Simulation summary

Compound; Symmetry; Case; Method; Remark; Result
Rb₂GeAs₂; No. 72; -; r2SCAN; -; harmonic average of the effective mass of holes over crystal directions 0.963 m0
MgCdZn4Te6; P3m1; -; r²SCAN+D3(BJ); -; harmonic average of the effective mass of holes over crystal directions 0.364 m0
Ta₂Zr₅; No. 139; -; PET-MAD-S 1.6 (machine-learned potential); -; "polycrystalline shear modulus in the Voigt-Reuss-Hill approximation 30.51 GPa; Hill-averaged Young's modulus 81.70 GPa; C11 122.6 GPa; C12 66.78 GPa; C13 71.38 GPa; C33 99.80 GPa"
Cd₂Be₄SOTe₄; No. 5; -; AK13; -; electron effective mass 0.46 m0
Ra₂LaPO₆; No. 225; -; r2SCAN; -; K_0 147 GPa
IrSnSe₄; No. 12; (100) in-plane biaxial strain of +1.6%; rVV10; -; atomic volume 25 Å³ per atom
TaNb2CN2; Amm2; -; optB88-vdW; -; DOS within ~0.2 eV of E_F 0.440 states/eV per atom
Pd₂Te₂SeS; No. 6; -; LDA; -; atomic volume 20 Å³ per atom
YBO₂S; No. 36; -; PBEsol; -; "polycrystalline shear modulus in the Voigt-Reuss-Hill approximation 18.51 GPa; Hill-averaged Young's modulus 50.76 GPa; highest Γ-point phonon frequency of the simulation cell 1484 cm-1; Poisson's ratio (Voigt–Reuss–Hill average) 0.371; longitudinal acoustic velocity (polycrystalline average) 5.484 km s⁻¹; transverse elastic wave velocity in the polycrystal 2.485 km s⁻¹"
MoB₃; No. 166; (0001) in-plane biaxial strain of +0.8%; SCAN; -; DOS within ~0.2 eV of E_F 0.107 states/eV per atom
SrSbBiO6; P312; -; PBEsol+D4; -; "relative permittivity ε_r (electronic contribution, averaged over directions) 4.037; zero-frequency electronic refractive index (directional average) 2.009; birefringence (n_e − n_o) -0.285"
Y₂ScInN₄; No. 25; -; PBEsol; -; "transverse elastic wave velocity in the polycrystal 4.144 km s⁻¹; Debye temperature Θ_D from the average sound velocity 581.2 K"
Cu₂GeS₂Se; No. 44; (001) in-plane biaxial strain of +0.5%; HSE06; doubtful; calculated direct band gap 0.722 eV
CuTiSn; No. 186; -; SCAN; doubtful: it includes the strain energy of another functional's geometry; ΔH_f -0.3 eV/atom
Al₄C₂SSe; No. 82; sheared by +3.6% between the [100] and [001] axes; PBEsol; without LO-TO splitting; top zone-centre optical mode 757 cm-1
RbFeSe2; C2/c; +1.6% biaxial strain in the (010) plane; HSE06; -; "largest Fe–ligand distance in the first coordination shell 2.392 Å; strain perpendicular to the (010) plane -1.022 %"
LaCuZnGa2; I-4m2; -; PBEsol; -; ΔH_f -0.5 eV/atom
In₆SbAs₅; No. 8; -; r²SCAN+SOC; -; DOS within ~0.4 eV of E_F 0.049 states/eV per atom
Cs₂LaAgI₆; No. 164; -; r2SCAN; -; harmonic average of the effective mass of holes over crystal directions 1.322 m0
Hf₂TiRuN₄; No. 10; -; r²SCAN+SOC; -; DOS within ~0.2 eV of E_F 0.659 states/eV per atom
ScTiRh; No. 129; fixed ScTiCu cell; PBEsol; -; "DOS within ~0.2 eV of E_F 1.101 states/eV per atom; intraband plasma frequency ω_p (isotropic average) 2.810 eV; Drude ħω_p (ab-plane component) 2.744 eV; ρ_0λ averaged over transport directions 12.55 10⁻¹⁶ Ω m²; ab-plane ρ × λ 13.59 10⁻¹⁶ Ω m²"
NiCuTe; P4/nmm; -; PBEsol; -; atomic volume 15 Å³ per atom
Rb₄Br₂IClF₄; No. 38; -; DD-PBE0; -; calculated band-gap energy 5.3 eV
Zn7S6Te; Imm2; -; PBEsol; -; K_0 73 GPa
CaGeTe₂; No. 166; -; r2SCAN; -; electron effective mass 0.25 m0
Al₈AsN₇; No. 216; -; PBEsol; -; "polycrystalline shear modulus in the Voigt-Reuss-Hill approximation 89.53 GPa; Hill-averaged Young's modulus 228.1 GPa; C11 238.4 GPa; C12 132.9 GPa; C44 127.6 GPa; highest Γ-point phonon frequency of the simulation cell 660.0 cm-1"
Sr₂ZnAl₆; No. 12; -; PBEsol; -; K_0 55 GPa
CdZr2N; R3m; -; PBEsol; -; K_0 128 GPa
PtAg₂In; No. 119; -; r2SCAN; -; bulk resistivity at room temperature 6 μΩ cm
Ni2PtAg3Bi6; R-3; +0.5% biaxial strain in the (0001) plane; r²SCAN+SOC; -; atomic volume 23 Å³ per atom
CdH₄O₂Br₂; No. 12; -; PBEsol; -; "frequency of the lowest Γ-point optical mode (negative values denote imaginary frequencies) -86.35 cm-1; relative permittivity ε_r (electronic contribution, averaged over directions) 2.930; zero-frequency electronic refractive index (directional average) 1.712"
CsSnGaF6; P1; -3.6% uniaxial strain along [001]; CAM-B3LYP; doubtful: this method may have relaxed the cell to another structure than the given one; calculated band-gap energy 8.6 eV